Formula, Space group, System, Theory, Mean distance from Al to 2 O neighbours (for the defect's Al) [Å], Net spin moment [μB]
α-quartz SiO2, P3221, "Al on Si's site next to S on O's site, charge +2, C1 symmetry", DFT-r2SCAN, 1.686, 1